Computed values

According to r2SCAN+rVV10 and HSE06, K$_{6}$CoSe$_{4}$ [P6$_{3}$mc] has a C11 of 41.8 GPa, a C12 of 16.8 GPa, a C13 of 16.7 GPa, a C33 of 28.5 GPa and a C44 of 12.3 GPa.
According to r2SCAN+rVV10 and r2SCAN, HgZnSe$_{2}$ [I$\bar{4}$2d] has a C11 of 77.3 GPa, a C12 of 53.4 GPa, a C13 of 52.7 GPa, a C33 of 73.8 GPa, a C44 of 28.6 GPa and a C66 of 29.3 GPa.
According to r2SCAN+U and HSE06, Mg$_{3}$Co$_{2}$O$_{7}$ [Cmc2$_{1}$] has a C11 of 317 GPa, a C12 of 105 GPa, a C13 of 119 GPa, a C22 of 301 GPa, a C23 of 120 GPa and a C33 of 348 GPa.
According to r2SCAN+rVV10 and r2SCAN, Cd2Sn2AsP3 [C2] has a C11 of 104 GPa, a C12 of 52.7 GPa, a C13 of 38.2 GPa, a C22 of 89.3 GPa, a C23 of 52.2 GPa and a C33 of 106 GPa.
At the r2SCAN+rVV10 and r2SCAN level, SrSn$_{3}$S$_{4}$ [Pm] shows a C44 of 20.4 GPa, a C55 of 19.2 GPa, a C66 of 46.4 GPa, a C15 of 3.9 GPa, a C25 of -1.3 GPa and a C35 of 6.8 GPa.
At the r²SCAN level, ZnBe2Se3 [Cc] shows a C11 of 144 GPa, a C12 of 44.9 GPa, a C13 of 34.9 GPa, a C22 of 145 GPa, a C23 of 35.2 GPa and a C33 of 150 GPa.
According to r2SCAN+rVV10 and r2SCAN, KSnAs [P6$_{3}$mc] has a C11 of 64.0 GPa, a C12 of 20.4 GPa, a C13 of 17.2 GPa, a C33 of 44.5 GPa and a C44 of 19.1 GPa.
According to r²SCAN, BaZnB$_{2}$O$_{5}$ [C2] has a C46 of -2.1 GPa.
At the r2SCAN+rVV10 and r2SCAN level, CdZnTe$_{2}$ [Cm] shows a C11 of 75.0 GPa, a C12 of 30.4 GPa, a C13 of 36.4 GPa, a C22 of 70.3 GPa, a C23 of 35.7 GPa and a C33 of 69.4 GPa.
At the r²SCAN level, Sc$_{3}$InS$_{6}$ [R3] shows a C15 of -3.7 GPa.
According to r2SCAN+rVV10 and r2SCAN, C3H9Cl3GaOP [Cc] has a C44 of 5.7 GPa, a C55 of 10.7 GPa, a C66 of 2.6 GPa, a C15 of -4.0 GPa, a C25 of 2.2 GPa and a C35 of -4.6 GPa.
At the r2SCAN+rVV10 and r2SCAN level, CuMgInTe3 [Cm] shows a C44 of 21.6 GPa, a C55 of 19.1 GPa, a C66 of 12.2 GPa, a C15 of -2.4 GPa, a C25 of -5.5 GPa and a C35 of 7.9 GPa.